Computed values

PET-OMat-S (machine-learned potential) run on In4Al4As3Sb5 (Pmm2, orthorhombic) finished: min. optical phonon freq. at Γ (imag. as negative) = 30.03 1/cm
DFT (LDA) run on AuAlOSe (Pmm2, orthorhombic) finished: calculated E_g = 0.00 eV
DFT-PBE run on Ba3SrZr2O8 (Amm2, orthorhombic), -1.5% [001] uniaxial strain (remark: doubtful) finished: electron band mass = 0.53 m_e
PET-OMat-S (machine-learned potential) run on CaMg2Sb2 (P-3m1, trigonal) finished: bulk modulus B_0 = 40 GPa